DFT results

[r2SCAN+rVV10 on r2SCAN geometries] amorphous Al2O3 bearing F, in a rearranged configuration, one impact of a neutral 25 eV Ar atom, perpendicular impact, aimed 0.41 Å laterally from an Al atom 1.6 Å beneath the top and 1.94 Å from an O atom 0.8 Å beneath the top, 0 K slab, at the instant of greatest force on the projectile (remark: not checked against measurements; one trajectory, not a mean; a learned potential made the glass): potential energy (relative to the slab at rest and the projectile far away) = 13.52 eV